Cu2ZnTiS4 (P-42m) was studied in r²SCAN, where its volume equals 19 Å^3/atom.

LiPbBr3 (Pnma) (gap: HSE06, wavelength: 589, thickness: 500) was studied in PBE with spin-orbit coupling, by independent particles and with the shift to HSE06's gap, where its IPA optical dielectric constant including spin-orbit interaction equals 5.30.

Ti4Fe3 (P6/mmm) was studied in GGA-PBE, where its formation energy from the elements equals -0.2 eV/atom.

Within GGA-PBE, Cs2Al2S3Br2 (R32) is found to have a volume of 40 Å^3/atom.